DFT results

an isolated C⁰–Tl⁰ atom pair (head-on approach along the lowest potential curve found, at the stated c.m. energy) was studied in scalar-relativistic Hartree-Fock (remark: not checked against measurements), where its distance of closest approach (at 300 eV) equals 0.673 Å, its distance of closest approach (at 1000 eV) equals 0.4614 Å and its distance of closest approach (at 3000 eV) equals 0.3053 Å.

Within rev-vdW-DF2, the HCO adsorbate on a Si/Ti-terminated (131) slab of C54-type TiSi$_{2}$ (bulk axes a < b < c) (remark: this method missed its lab check) is found to have a formation energy (against CH4(g), H2O(g) and H2(g)) of 0.39 eV.

Within r2SCAN+rVV10, In_5 on the (101) face of α-cristobalite SiO$_{2}$, single silanol number 4.9 OH/nm² (minimum-energy piled-up or vertical arrangement) is found to have a shortest In-In distance within the cluster of 2.86 Å, a shortest distance to a surface O atom of 2.73 Å, a net Bader charge on the cluster of 0.23 e, a net Hirshfeld spin moment on the cluster of 1.0 μB and an adhesion energy against the free cluster frozen in this shape (positive if bound) of 1.10 eV.

An O atom (bonded to H, and to 3 Mo of the surface) of intact adsorbed OH on Mo(110) with one threefold-site O atom per two top-layer Mo atoms (2×1 periodicity) (at a coverage of 0.89/nm²) was studied in RPBE ΔSCF on r2SCAN+rVV10 geometries (remark: not checked against measurements), where its core-level O 1s binding-energy shift (relative to O bonded to 2 H in gaseous H2O, after adding the adsorbate-free surface's work function) equals -2.91 eV.

Within B2GP-PLYP-D3(BJ)//ωB97X-D3(BJ), the dissociation of FeI$_{2}$ into FeI and I in the gas phase (remark: not checked against measurements; a ground state's spin is unsure) is found to have a bond dissociation energy at 0 K of 3.35 eV.

gaseous CFClI (name: chlorofluoroiodomethyl radical) was studied in B2GP-PLYP-D3(BJ)//ωB97X-D3(BJ) (remark: not checked against measurements), where its vertical ionization energy equals 8.58 eV, its vertical electron affinity equals 0.84 eV, its adiabatic electron affinity equals 2.22 eV and its anion vertical detachment energy equals 3.29 eV.

Substitutional Hf (Hf$_{Si}$) in diamond cubic Si [Fd-3m] (neutral charge state, relaxed off-site Hf configuration) was studied in HSE06 (partly with r2SCAN force constants) + T-matrix and Boltzmann transport (remark: the same calculation in r2SCAN missed its lab check; rough, as it's largely extrapolated to long waves; from a small supercell, whose images affect the defect strongly), where its lattice thermal conductivity at 300 K (1e21 defects/cm³) equals 12.8 W/(m K).

the gas-phase dissociation MoO(acac)2⁻ → MoO(acac) + acac⁻ (acac: acetylacetonato) was studied in ωB97M-V//ωB97X-D3(BJ) (remark: not checked against measurements; a ground state's spin is unsure), where its dissociation energy at 0 K equals 2.00 eV.

Within rev-vdW-DF2//r2SCAN+rVV10, the reaction Ge-H* + Ge2H6 → Ge-GeH3* + GeH4 on Si$_{0.5}$Ge$_{0.5}$(100)-(2×1) with the dangling bond of each dimer atom saturated by one H (1.22 nm² supercell) (remark: r2SCAN+rVV10 missed its lab check on barriers; one random arrangement of the alloy) is found to have an activation barrier (from the adsorbed state) of 2.01 eV and a transition-state energy (relative to the separated reactants) of 1.67 eV.

An ordered monolayer of the sulfonic acid C4H10O3S (R-SO3H → RSO3* + H*, R = butyl, H* on a surface anion) on clean α-Al$_{2}$O$_{3}$(0001) surface (2-molecule cell, 3.41 molecules/nm²) was studied in BEEF-vdW on rev-vdW-DF2 geometries (remark: this kind of calculation missed its lab check; such changes were mostly too negative), where its change in work function on coating (the step in the vacuum level, with no band bending) equals 0.04 eV.

Within ωB97M-V//ωB97X-D3(BJ), gaseous Ni(CO)2(NMe3) (name: dicarbonyl(trimethylamine)nickel) (remark: not checked against measurements; the double hybrid and the other functionals disagree; more diffuse functions might bind the anion more; the ion is at best metastable; a dipole-bound anion wouldn't show in this basis) is found to have an adiabatic electron affinity of -0.17 eV.

Within r2SCAN+rVV10, the reaction [C4H7O]* + Ru(chd)(CO)3 → [C4H7O]Ru(chd)(CO)2* + CO (Ru(chd)(CO)3 = tricarbonyl(1,3-cyclohexadiene)ruthenium) at a full inhibitor layer of butanal (bound by butanal → C4H7O* + ½ H2; 3.8 per nm²) on clean (0001) facet of Ru (1.57 nm² supercell) (remark: not checked against measurements; an unconfirmed saddle) is found to have a transition-state energy (relative to the separated reactants) of 1.86 eV and an activation barrier (from the adsorbed state) of 2.62 eV.

Within optB88-vdW//rev-vdW-DF2, the reaction SiH3N(CH3)2* → SiH2N(CH3)2* + H* on Si-terminated Mo5Si3(110) (remark: the same calculation in rev-vdW-DF2 missed its lab check; no saddle was found on the path) is found to have an energy of the proposed path's top above the adsorbed reactant of 0.00 eV and an energy of the proposed path's top relative to the gas-phase reactant of -1.41 eV.

the formation of HCl* and Si* from SiCl* and H* on the Si-terminated IrSi (011) facet (axis convention b < a < c) was studied in optB88-vdW//rev-vdW-DF2 (remark: not checked against measurements), where its reaction energy (each species adsorbed separately) equals 1.13 eV.

Within HSE06 on r2SCAN geometries, an O atom (bonded to 1 Ga and 2 Zn; 3.28 Å from the defect) at an O vacancy holding one H (charge -1; as H on metal; the missing O was bonded to 2 In and 1 Ga; nearest metals Ga at 1.8 Å, In at 2.2 Å, Zn at 2.7 Å, Ga at 3.0 Å and In at 3.2 Å) in amorphous InGaZnO4 of low density (4.75 g/cm³) (remark: such values missed their lab check; a learned potential made the glass; it may ionize in a larger cell; metals trap two of the electrons, and in HSE06 such forms are almost never as stable as charge +1; the sign means little, as η is near 1) is found to have a quadrupole coupling C_Q of ¹⁷O of -4.85 MHz.

Within DFT-LDA, O-deficient, Sc-doped monoclinic HfO$_{2}$ (P21/c), 18.8% of cation sites holding Sc and 4.69% of O sites empty for charge neutrality (fully relaxed Hf$_{26}$Sc$_{6}$O$_{61}$ supercell, one special quasi-random structure) (remark: not checked against measurements; the polar phase is strongly distorted; a more distorted form of the stress-free polar phase is lower) is found to have an energy relative to the polar Pca21 phase of -45.7 meV per formula unit.